First-principles data

zircon (ZrSiO4), Ag replacing Si (Ag_Si) / DFT-HSE06 (remark: less sure for a partly filled d or f shell; the host's gap may be too narrow) / (2+/+) thermodynamic transition level above the valence band edge 1.30 eV / (2+/+) thermodynamic transition level below the conduction band edge 5.16 eV / (+/-) thermodynamic transition level above the valence band edge 1.63 eV / (+/-) thermodynamic transition level below the conduction band edge 4.83 eV / (-/2-) thermodynamic transition level above the valence band edge 2.80 eV / (-/2-) thermodynamic transition level below the conduction band edge 3.66 eV
Ge4SeS3 (P-1, no. 2), Ru interstitial (Ru_i), ordered phase of the alloy / DD-RSH-CAM / shortest Ru–Ge separation, defect charge +2 2.35 Å / shortest Ru–S separation, defect charge +1 2.37 Å / shortest Ru–S separation, defect charge 0 2.34 Å / shortest Ru–S separation, defect charge -1 2.32 Å / shortest Ru–S separation, defect charge -2 2.29 Å
hydroxylated α-cristobalite SiO2(101) (single silanols, 4.9 OH/nm²), band of the antisymmetric Ti-O stretch of O bonded to C and Ti (mixed with the O-C stretch of CH3 bonded to O; one mode per cell) at the reacting site after the step Hf-O-H* + Ti(OMe)4 → Hf-O-Ti(OMe)3* + MeOH (earlier: HfCl4 binds at O-H and loses Cl as HCl, then H2O replaces the grafted group's Cl with OH, releasing HCl (three times)), 1.6 nm² supercell / DFT-PBEsol (remark: not checked against measurements; the product may have lower forms) / IR intensity per cell with the field normal to the surface 26 km/mol
GaN, Al replacing Ga next to Li replacing Ga (Al_Ga–Li_Ga), spin-1/2 center with charge -1 and roughly C1 symmetry / PBEsol on HSE06 geometries / total aluminum spin population 0.00 electrons / total gallium spin population 0.00 electrons / total lithium spin population 0.01 electrons / total nitrogen spin population 0.98 electrons
GaP, N replacing P next to the H interstitial (N_P–H_i), defect charge -1, point group C2v / RPBE at r2SCAN's lattice (remark: the cell may be too small) / average H–Ga bond length (2 bonds of the defect H, 64-site supercell, single k-point) 1.803 Å / average N–Ga bond length (2 bonds of the defect N, 64-site supercell, single k-point) 2.007 Å
Ge, H interstitial (H_i), at the measured lattice, charge 0, spin 1/2, about D3d symmetry, nucleus: Ge with 4 Ge at 2.44 to 2.45 Å, 7.66 Å from the atom with the most spin, mean of 6 alike / DD-PBE0 on HSE06 geometries (remark: this charge is never the stable one; probably depends on the cell's size; the isotropic part lacks core polarization) / ⁷³Ge Fermi contact hyperfine interaction -9.54 MHz / anisotropic ⁷³Ge hyperfine coupling constant b (A∥ = a + 2b) -0.04 MHz
reaction Hf(HN(CH3)2)CpN* → HfCpN* + HN(CH3)2* on Hf/N-terminated HfN(100) / optB88-vdW//rev-vdW-DF2 (remark: the same calculation in rev-vdW-DF2 missed its lab check) / activation barrier relative to the adsorbed reactant 0.41 eV
a-GeS2, reaction S-S + HBr → S-Br + H-S of one molecule with one S-S bond, mean value for 3 representative bonds / PBE0-D3(BJ) on r2SCAN+rVV10 geometries (remark: the same calculation in r2SCAN+rVV10 missed its lab check on reaction energies; a learned potential made the glass; many such bonds gave no path) / E(product) − E(empty glass) − E(free molecule) 0.35 eV